RuAl in Pm-3m, #221, silver diffusion via vacancies, Ru-substitutional, in a pair with V_Ru, rich limits at Δμi = 0 or zero vacancy formation energy, whichever is reached first, without other compounds | RPBE on r2SCAN geometries (remark: the same calculation in r2SCAN missed its lab check; an upper bound; diffusion in real samples may be far faster) | Ru-rich activation energy for diffusion via equilibrium vacancies 3.65 eV | Al-rich activation energy for diffusion via equilibrium vacancies 2.38 eV
ZrB2 in P6/mmm, Mo migration by the vacancy mechanism, on Zr's site, paired with a vacancy of Zr, rich limits set by the pure elements or spontaneous vacancies, ignoring other compounds | r²SCAN (remark: this method missed its lab check; may not be converged with the cell's size; diffusion in real samples may be far faster) | Zr-rich activation energy for diffusion via equilibrium vacancies 10.95 eV | B-rich activation energy for diffusion via equilibrium vacancies 7.75 eV
WC in P-6m2, #187, nickel diffusion via vacancies, W-substitutional, in a pair with V_W, rich limits at Δμi = 0 or zero vacancy formation energy, whichever is reached first, without other compounds | PBEsol on r2SCAN geometries (remark: the same calculation in r2SCAN missed its lab check; diffusion in real samples may be far faster) | W-rich activation energy for diffusion via equilibrium vacancies 9.77 eV | C-rich activation energy for diffusion via equilibrium vacancies 9.28 eV
Ti5Si3 in P63/mcm, #193, tin diffusion via vacancies, Ti-substitutional, in a pair with V_Ti, rich limits at Δμi = 0 or zero vacancy formation energy, whichever is reached first, without other compounds | RPBE on r2SCAN geometries (remark: the same calculation in r2SCAN missed its lab check; an upper bound; diffusion in real samples may be far faster) | Ti-rich activation energy for diffusion via equilibrium vacancies 4.71 eV | Si-rich activation energy for diffusion via equilibrium vacancies 3.51 eV